DFT (r2SCAN) run on Pt (platinum) (#225), brittle cleavage along a (111) sheet of Si solutes occupying Pt lattice sites, 3.72 Si per nm² or 1 per 4 primitive cells of the plane, neutral cell, cut between atomic planes 2.27 Å apart (remark: this method missed its lab check; a lower, probably false magnetic state was set aside) finished: change in relaxed cleavage energy per silicon atom (energy of segregation from the crystal to the cleaved surface, negative means embrittlement) = -0.66 eV, relative change in relaxed W_sep vs. the pure crystal = -11.6 %